Task: estimate the r²SCAN+D3(BJ)-ATM result for TiNb2Ge (Cmcm).
Answer: average DOS within approximately ±0.4 eV of the Fermi level 0.746 states/eV per atom and mixing energy relative to Ti$_{3}$Ge and Nb$_{3}$Ge in the Cmcm structure 61.79 meV/atom